Calculated properties

[Hf(HPO₄)(OH)₂(H₂O)₃] in water, pentagonal bipyramidal, singlet, ligand bound by 2 phosphoryl O, protonated at phosphoryl O; ligand, in any protonation state: phosphate by ωB97M-V/SMD//B3LYP-D4 with no outer waters -> orbital energy of the HOMO -10.443 eV, lowest unoccupied MO energy (orbital may be spatially diffuse) 0.543 eV, solvation energy from a continuum solvent model -316.1 kJ/mol, dipole moment μ 24.85 D
[Pt(NH₃)(H₂O)₃]²⁺ complex in water, square-planar configuration, multiplicity 1 by ωB97M-V/SMD//B3LYP-D4 with no outer waters -> orbital energy of the HOMO -10.149 eV, lowest unoccupied MO energy (orbital may be spatially diffuse) 0.309 eV, solvation energy from a continuum solvent model -942.5 kJ/mol, dipole moment μ about the centre of mass 2.82 D
[CrO₂Cl₂(OH)]⁻ in aqueous solution, five-coordinate TBP, S = 0 by ωB97M-V/SMD//B3LYP-D4 with no outer waters -> orbital energy of the HOMO -10.235 eV, lowest unoccupied MO energy (orbital may be spatially diffuse) -1.962 eV, solvation energy from a continuum solvent model -202.2 kJ/mol, dipole moment μ about the centre of mass 0.83 D
[Bi(C₃H₄N₂)(OH)(H₂O)₄]²⁺ complex in water, pentagonal pyramidal, singlet, ligand bound by 1 ring N, protonated at ring N; ligand, in any protonation state: pyrazole by ωB97M-V/SMD//B3LYP-D4 with no outer waters -> orbital energy of the HOMO -10.012 eV, lowest unoccupied MO energy (orbital may be spatially diffuse) 0.481 eV, solvation energy from a continuum solvent model -856.2 kJ/mol, dipole moment μ about the centre of mass 5.65 D
[ZrCl₂(OH)₂(H₂O)₂] in water, singlet with a distorted octahedral ligand arrangement by ωB97M-V/SMD//B3LYP-D4 with no outer waters -> orbital energy of the HOMO -10.283 eV, lowest unoccupied MO energy (orbital may be spatially diffuse) 0.486 eV, solvation energy from a continuum solvent model -161.7 kJ/mol, dipole moment μ 14.02 D
aqueous [MoO3(C6H4O2)]²⁻, distorted trigonal bipyramidal, singlet, ligand bound by 2 phenolic O; ligand, in any protonation state: catecholate by ωB97M-V/SMD//B3LYP-D4 with no outer waters -> orbital energy of the HOMO -7.387 eV, lowest unoccupied MO energy (orbital may be spatially diffuse) 1.021 eV, solvation energy from a continuum solvent model -808.6 kJ/mol, dipole moment μ about the centre of mass 10.47 D
[Cu(NH₂OH)₂(H₂O)₄]²⁺ complex in water, octahedral, doublet, ligand bound by 1 O on N and 1 amine N, protonated at O on N and amine N; ligand, in any protonation state: hydroxylamine by ωB97M-V/SMD//B3LYP-D4 with no outer waters -> orbital energy of the HOMO -10.408 eV, lowest unoccupied MO energy (orbital may be spatially diffuse) -0.716 eV, solvation energy from a continuum solvent model -885.6 kJ/mol, dipole moment μ about the centre of mass 9.53 D
[Ti(C₆H₄O₂)₂(H₂O)₂] in water, distorted octahedral, singlet, ligand bound by 4 phenolic O; ligand, in any protonation state: catecholate by ωB97M-V/SMD//B3LYP-D4 with no outer waters -> orbital energy of the HOMO -7.976 eV, lowest unoccupied MO energy (orbital may be spatially diffuse) -0.103 eV, solvation energy from a continuum solvent model -152.7 kJ/mol, dipole moment μ 12.67 D
C₃H₆NO₂⁻ in aqueous solution, singlet; ligand, in any protonation state: β-alaninate by ωB97M-V/SMD//B3LYP-D4 with no outer waters -> orbital energy of the HOMO -9.236 eV, lowest unoccupied MO energy (orbital may be spatially diffuse) 1.227 eV, solvation energy from a continuum solvent model -305.6 kJ/mol, dipole moment μ about the centre of mass 9.16 D
aqueous [Ta(O2)(OH)3(H2O)2], distorted pentagonal bipyramidal, singlet, ligand bound by 2 O; ligand, in any protonation state: peroxide by ωB97M-V/SMD//B3LYP-D4 with no outer waters -> orbital energy of the HOMO -9.438 eV, lowest unoccupied MO energy (orbital may be spatially diffuse) 0.624 eV, solvation energy from a continuum solvent model -262.6 kJ/mol, dipole moment μ 20.00 D
[ZrF(H₂O)₇]3+ cation in aqueous media, trigonal dodecahedral, S = 0 by ωB97M-V/SMD//B3LYP-D4 with no outer waters -> orbital energy of the HOMO -12.962 eV, lowest unoccupied MO energy (orbital may be spatially diffuse) 0.233 eV, solvation energy from a continuum solvent model -1958.4 kJ/mol, dipole moment μ about the centre of mass 14.78 D
[Cd(C₂H₈N₂)(H₂O)₄]²⁺ complex in water, octahedral, singlet, ligand bound by 2 amine N; ligand, in any protonation state: ethylenediamine by ωB97M-V/SMD//B3LYP-D4 with no outer waters -> orbital energy of the HOMO -10.159 eV, lowest unoccupied MO energy (orbital may be spatially diffuse) 0.399 eV, solvation energy from a continuum solvent model -828.5 kJ/mol, dipole moment μ about the centre of mass 3.42 D
[Co(HO₂)(OH)(H₂O)₄] in water, octahedral, quartet, ligand bound by 1 O, protonated at O; ligand, in any protonation state: peroxide by ωB97M-V/SMD//B3LYP-D4 with no outer waters -> orbital energy of the HOMO -8.666 eV, lowest unoccupied MO energy (orbital may be spatially diffuse) 0.599 eV, solvation energy from a continuum solvent model -208.2 kJ/mol, dipole moment μ 13.05 D
[Ni(C₅H₇O₂)(H₂O)₄]⁺ cation in water, octahedral, triplet, ligand bound by 2 carbonyl O; ligand, in any protonation state: acetylacetonate by ωB97M-V/SMD//B3LYP-D4 with no outer waters -> orbital energy of the HOMO -8.729 eV, lowest unoccupied MO energy (orbital may be spatially diffuse) 0.528 eV, solvation energy from a continuum solvent model -272.2 kJ/mol, dipole moment μ about the centre of mass 4.00 D
[VO₂Cl(H₂O)₃] in water, singlet with a distorted octahedral ligand arrangement by ωB97M-V/SMD//B3LYP-D4 with no outer waters -> orbital energy of the HOMO -10.284 eV, lowest unoccupied MO energy (orbital may be spatially diffuse) -0.135 eV, solvation energy from a continuum solvent model -169.4 kJ/mol, dipole moment μ 13.92 D
[FeF(H₂O)₅]²⁺ complex in water, octahedral structure, 2S + 1 = 6 by ωB97M-V/SMD//B3LYP-D4 with no outer waters -> orbital energy of the HOMO -12.325 eV, lowest unoccupied MO energy (orbital may be spatially diffuse) -2.041 eV, solvation energy from a continuum solvent model -994.3 kJ/mol, dipole moment μ about the centre of mass 11.41 D
aqueous [Fe(H3SiO4)(H2O)5]⁺, octahedral, quintet, ligand bound by 1 O, protonated at O ×3; ligand, in any protonation state: silicate by ωB97M-V/SMD//B3LYP-D4 with no outer waters -> orbital energy of the HOMO -8.456 eV, lowest unoccupied MO energy (orbital may be spatially diffuse) 0.374 eV, solvation energy from a continuum solvent model -379.7 kJ/mol, dipole moment μ about the centre of mass 14.45 D
MoO₂(HPO₄)(H₂PO₄)(OH)(H₂O)²⁻ ion in water solution, distorted octahedral, singlet, ligand bound by 2 phosphoryl O, protonated at phosphoryl O ×3; ligand, in any protonation state: phosphate by ωB97M-V/SMD//B3LYP-D4 with no outer waters -> orbital energy of the HOMO -10.015 eV, lowest unoccupied MO energy (orbital may be spatially diffuse) 0.074 eV, solvation energy from a continuum solvent model -770.6 kJ/mol, dipole moment μ about the centre of mass 16.64 D
[AuCl₂]⁻ in aqueous solution, linear, S = 0 by ωB97M-V/SMD//B3LYP-D4 with no outer waters -> orbital energy of the HOMO -9.172 eV, lowest unoccupied MO energy (orbital may be spatially diffuse) 0.998 eV, solvation energy from a continuum solvent model -196.0 kJ/mol, dipole moment μ about the centre of mass 0.02 D
aqueous [Al(C7H4O3)(H2O)4]⁺, octahedral, singlet, ligand bound by 1 carboxyl O and 1 phenolic O; ligand, in any protonation state: salicylate by ωB97M-V/SMD//B3LYP-D4 with no outer waters -> orbital energy of the HOMO -8.389 eV, lowest unoccupied MO energy (orbital may be spatially diffuse) 0.400 eV, solvation energy from a continuum solvent model -472.0 kJ/mol, dipole moment μ about the centre of mass 25.60 D
[Al(H₂PO₂)(H₂O)₅]²⁺ complex in water, octahedral, singlet, ligand bound by 1 O; ligand, in any protonation state: hypophosphite by ωB97M-V/SMD//B3LYP-D4 with no outer waters -> orbital energy of the HOMO -10.837 eV, lowest unoccupied MO energy (orbital may be spatially diffuse) 0.333 eV, solvation energy from a continuum solvent model -959.3 kJ/mol, dipole moment μ about the centre of mass 14.34 D
[Co(C₃H₂O₄)(H₂O)₄]⁺ cation in water, octahedral, singlet, ligand bound by 2 carboxyl O; ligand, in any protonation state: malonate by ωB97M-V/SMD//B3LYP-D4 with no outer waters -> orbital energy of the HOMO -10.302 eV, lowest unoccupied MO energy (orbital may be spatially diffuse) -0.770 eV, solvation energy from a continuum solvent model -477.4 kJ/mol, dipole moment μ about the centre of mass 20.16 D
[Ni(SO₄)(OH)(H₂O)₄]⁻ in aqueous solution, octahedral, triplet, ligand bound by 1 sulfuryl O; ligand, in any protonation state: sulfate by ωB97M-V/SMD//B3LYP-D4 with no outer waters -> orbital energy of the HOMO -9.353 eV, lowest unoccupied MO energy (orbital may be spatially diffuse) 0.677 eV, solvation energy from a continuum solvent model -388.7 kJ/mol, dipole moment μ about the centre of mass 13.50 D
[Ru(HO₂)₂(OH)(H₂O)₃] in water, octahedral, doublet, ligand bound by 2 O, protonated at O ×2; ligand, in any protonation state: peroxide by ωB97M-V/SMD//B3LYP-D4 with no outer waters -> orbital energy of the HOMO -8.406 eV, lowest unoccupied MO energy (orbital may be spatially diffuse) 0.438 eV, solvation energy from a continuum solvent model -179.4 kJ/mol, dipole moment μ 4.47 D
hydrated C₂H₂O₂S²⁻ ion in solution, singlet; ligand, in any protonation state: thioglycolate by ωB97M-V/SMD//B3LYP-D4 with no outer waters -> orbital energy of the HOMO -6.967 eV, lowest unoccupied MO energy (orbital may be spatially diffuse) 1.146 eV, solvation energy from a continuum solvent model -879.8 kJ/mol, dipole moment μ about the centre of mass 4.04 D
aqueous [Ta(C6H5O7)(OH)3]⁻, distorted octahedral, singlet, ligand bound by 1 alcohol O and 2 carboxyl O, protonated at carboxyl O; ligand, in any protonation state: citrate by ωB97M-V/SMD//B3LYP-D4 with no outer waters -> orbital energy of the HOMO -10.086 eV, lowest unoccupied MO energy (orbital may be spatially diffuse) 0.777 eV, solvation energy from a continuum solvent model -255.4 kJ/mol, dipole moment μ about the centre of mass 9.40 D
aqueous [GeCl2(OH)3]⁻, trigonal bipyramidal, singlet by ωB97M-V/SMD//B3LYP-D4 with no outer waters -> orbital energy of the HOMO -10.202 eV, lowest unoccupied MO energy (orbital may be spatially diffuse) 0.520 eV, solvation energy from a continuum solvent model -221.3 kJ/mol, dipole moment μ about the centre of mass 2.37 D
[In(C₂H₃N₃)(H₂O)₅]3+ cation in aqueous media, octahedral, singlet, ligand bound by 1 ring N, protonated at ring N; ligand, in any protonation state: 1,2,3-triazole by ωB97M-V/SMD//B3LYP-D4 with no outer waters -> orbital energy of the HOMO -10.700 eV, lowest unoccupied MO energy (orbital may be spatially diffuse) -0.134 eV, solvation energy from a continuum solvent model -1794.5 kJ/mol, dipole moment μ about the centre of mass 7.27 D
hydrated HPO₄²⁻ ion in solution, singlet, protonated at phosphoryl O; ligand, in any protonation state: phosphate by ωB97M-V/SMD//B3LYP-D4 with no outer waters -> orbital energy of the HOMO -8.876 eV, lowest unoccupied MO energy (orbital may be spatially diffuse) 1.120 eV, solvation energy from a continuum solvent model -1017.7 kJ/mol, dipole moment μ about the centre of mass 5.08 D
[La(OH)₃(H₂O)₄] in water, roughly pentagonal bipyramidal, singlet by ωB97M-V/SMD//B3LYP-D4 with no outer waters -> orbital energy of the HOMO -10.027 eV, lowest unoccupied MO energy (orbital may be spatially diffuse) 0.470 eV, solvation energy from a continuum solvent model -219.2 kJ/mol, dipole moment μ 11.13 D
[In(C₂H₃N₃)₂(H₂O)₄]3+ cation in aqueous media, octahedral, singlet, ligand bound by 2 ring N, protonated at ring N ×2; ligand, in any protonation state: 1,2,4-triazole by ωB97M-V/SMD//B3LYP-D4 with no outer waters -> orbital energy of the HOMO -11.041 eV, lowest unoccupied MO energy (orbital may be spatially diffuse) 0.119 eV, solvation energy from a continuum solvent model -1590.6 kJ/mol, dipole moment μ about the centre of mass 3.57 D
aqueous [Cu(C5H7O2)(H2O)4]⁺, octahedral, doublet, ligand bound by 2 carbonyl O; ligand, in any protonation state: acetylacetonate by ωB97M-V/SMD//B3LYP-D4 with no outer waters -> orbital energy of the HOMO -8.964 eV, lowest unoccupied MO energy (orbital may be spatially diffuse) -0.420 eV, solvation energy from a continuum solvent model -265.3 kJ/mol, dipole moment μ about the centre of mass 4.35 D